DFT results

orthorhombic sodium metatantalate(010) slab [Pnma], against: water by G0W0 from r2SCAN, with the vacuum from r2SCAN → ionisation energy by G0W0 7.01 eV, electron affinity by G0W0 2.39 eV